Simulation summary

Calculations on bis(2,4-dimethylpentadienyl)ruthenium adsorbed on a full inhibitor layer of aniline (bound by aniline → C6H6N* + ½ H2; 1.9 per nm²), less one molecule per cell, on bare Ru(0001) (1.57 nm² cell) with r2SCAN+rVV10 yield a shortest distance from the molecule's C to the surface's Ru of 2.17 Å, a shortest distance from the molecule's Ru to the surface's Ru of 2.63 Å, a height of the precursor's Ru above the undisturbed layer's top heavy atom of 0.1 Å and a net Bader charge of the adsorbed molecule of -0.94 e.